* Cu3O12Si4Sr (Im-3, #204): PBEsol formation energy -2.08 eV per atom
* orthorhombic L-cysteine (C3H7NO2S): r2SCAN+D3(BJ)-ATM (remark: doubtful) hole mass (harmonic mean over directions) 8.917 m_e
* C4Cr2TaZr (P2/m, #10), on the lattice of Cr2TaNbC4: PBEsol+DMFT calculated band gap 0.00 eV
* Co6NiTa2V2 (P3m1, #156), -1.5% biaxial strain in the (0001) plane: HSE06 density of states within about 0.4 eV of the Fermi level 0.387 states/eV per atom
* Mg2O6PY (R3, #146): PBEsol hole mass (harmonic mean over directions) 4.738 m_e
* LiO6Pb2Ti (I4/m, #87): r2SCAN formation energy -1.71 eV per atom
* AgCo2Hf2 (P4/mbm, #127): HSE06 density of states within about 0.2 eV of the Fermi level 0.504 states/eV per atom, shear modulus (Hill average) 73.36 GPa, Young's modulus (Hill average) 189.6 GPa, elastic constant C11 228.4 GPa, elastic constant C12 135.3 GPa, elastic constant C13 87.69 GPa
* AgLa2Pd2 (Cmmm, #65), on the lattice of La2Ni2Ag: PBEsol density of states within about 0.2 eV of the Fermi level 0.662 states/eV per atom
* C4H6S2 (Fdd2, #43): TM (remark: doubtful) hole mass (harmonic mean over directions) 5.194 m_e
* O2TeY2 (I4/mmm, #139), +1% biaxial strain in the (110) plane: PBEsol (remark: doubtful) electron effective mass 1.90 electron masses
* In3S4SbTe2 (Cm, #8): HSE06 volume 33.1 Å³ per atom
* C5H7Br2N5 (Pnma, #62), on the lattice of C5H7Cl2N5: r2SCAN+D3(BJ)+SOC hole mass (harmonic mean over directions) 1.693 m_e
* LuOSn (P4/nmm, #129), on the lattice of GdSnO: HSE06 density of states within about 0.2 eV of the Fermi level 0.155 states/eV per atom
* NiAl2S4 (C2/m), on the lattice of NiCr2S4: PBEsol mean distance to the nearest neighbour 2.289 Å, mean distance from the Al site to its 6 nearest neighbours 2.356 Å
* CoPt2W (Cmcm, #63): PBEsol calculated band gap 0.00 eV
* BaGePt (P2_13, #198), -3% biaxial strain in the (001) plane: TPSS density of states within about 0.4 eV of the Fermi level 0.295 states/eV per atom
* HgLi2Se3SiTe (Cm, #8): PBEsol calculated band gap 0.87 eV
* Bi3Ca8O2Sb (Amm2, #38): MACE-MPA-0 (machine-learned potential) lowest optical phonon at the zone centre (negative if imaginary) 59.37 cm⁻¹
* N3Ti2Y (I4/mmm, #139): PET-OMat-S (machine-learned potential) volume 11.4 Å³ per atom
* Ge6MoV2 (C222, #21): PBEsol bulk modulus 160 GPa
* C12H10Cl2HgN2O4 (P-1, #2), at 0.5 GPa: HSE12 calculated band gap 3.77 eV
* CuMnRbTe2 (I-4m2, #119), -1.2% uniaxial strain along [001]: r2SCAN magnetic moment 1.00 μB per atom
* Sr2BO3Br (P321): AM05 electron effective mass 0.52 electron masses
* Cd3HgS3Se (Ima2, #46): MACE-MPA-0 (machine-learned potential) volume 27.5 Å³ per atom
* Pd2Pt5Zn (I4/mmm, #139): optPBE-vdW density of states within about 0.2 eV of the Fermi level 1.004 states/eV per atom
* In4IrPt3Sr2 (P-4m2, #115): PET-OMAD-S (machine-learned potential) volume 22.5 Å³ per atom
* AlTa2Nb4 (C2/m): r2SCAN formation energy -0.07 eV per atom
* BeGeP4SnZn (Ama2, #40): r2SCAN volume 20.0 Å³ per atom
* AgCuGa2Mn4 (Pm, #6): r2SCAN (remark: doubtful: the run may have ended in a false, metastable or unconverged electronic or spin state) volume 12.6 Å³ per atom
* PdPt2Ta (Pmmn, #59): SevenNet-l3i5 (machine-learned potential) bulk modulus 258 GPa
* BiSbSeTe2 (C2, #5), at 2 GPa: PET-OMAD-S (machine-learned potential) volume 28.2 Å³ per atom
* Rb3AlF6 (I4/mmm): HSE06 volume 18.7 Å³ per atom